Computed values

Ir(acac)3/Ir(111), acac: acetylacetonate / rev-vdW-DF2 / d_min(C–Ir), adsorbate C to surface Ir 2.16 Å / d_min(O–Ir), adsorbate O to surface Ir 2.11 Å / max. C-C bond length (adsorbate) 1.52 Å / maximum Ir-O bond length within the adsorbate 2.08 Å / maximum C-O bond length within the adsorbate 1.44 Å